[PBEsol on r2SCAN+rVV10 geometries] polar o-phase (Pca21) ZrO2 (111) film with 2 layers of metal ions and vacuum on both sides, polarization along c, H2O adsorbed on both sides, 4 per side per 46 Å² surface cell (remark: not checked against measurements; includes the effect of the field from its faces' net charge): surface excess energy per unit area relative to the parent crystal and gaseous H2O at 0 K, averaged over both sides = -0.358 J/m^2, E − E_ref (ref.: bulk monoclinic P21/c with isolated H2O at 0 K) = -203.3 meV per cation
[r2SCAN on r2SCAN+rVV10 geometries] unsupported 6-cation-layer HfO2 (110) slab cleaved from the tetragonal P42/nmc phase, planes indexed using lattice constants 3.6, 3.6, 5.2 Å, after adsorption of 1 HCl on each face of the 26 Å² cell (remark: not checked against measurements; the film left that phase as it relaxed, and what it became depends on the search): surface excess energy per unit area relative to the parent crystal and gaseous HCl at 0 K, averaged over both sides = 0.109 J/m^2, E − E_ref (ref.: bulk monoclinic P21/c with isolated HCl at 0 K) = 177.1 meV per cation
[PBEsol on r2SCAN+rVV10 geometries] polar o-phase (Pca21) Hf0.5Zr0.5O2 (001) film with 5 layers of metal ions and vacuum on both sides, c-axis bulk polarization, alternating hafnium and zirconium planes, uncovered surfaces, face polarity assigned as cut (remark: not checked against measurements; the film left that phase as it relaxed, and what it became depends on the search): slab energy in excess of the bulk crystal divided by the total area of both surfaces = 1.555 J/m^2, relative energy ΔE referenced to monoclinic P21/c bulk = 569.2 meV per cation, vacuum level offset ΔE_vac (positive polar face minus negative polar face) = 0.05 eV